First-principles data

PBEsol run on Cu5Al3 [P3m1] finished: a = 2.693 Å, cell length c = 16.42 Å, D_calc = 6.421 g cm⁻³, average nearest-neighbor distance = 2.534 Å